Calculated properties

Within HSE06+D3, O1-NiO2 (P-3m1) (+3% uniaxial strain along [0001]) (remark: doubtful: two programs disagree under rVV10) is found to have a c-axis lattice parameter of 4.727 angstrom.
Within HSE06 hybrid DFT, ordered Ba<sub>3</sub>Mo<sub>0.5</sub>W<sub>0.5</sub>O<sub>6</sub> (R-3) ((10-10)-plane biaxial strain: -2%) is found to have a c-axis lattice parameter of 11.80 angstrom, a density of 5.994 g/cm³, a mean NN distance of 2.129 angstrom, a shortest bond length from Ba to its first coordination sphere of 2.589 angstrom, a first-shell Ba bond distance (max.) of 2.756 angstrom and a strain perpendicular to the (10-10) plane of 2.080 %.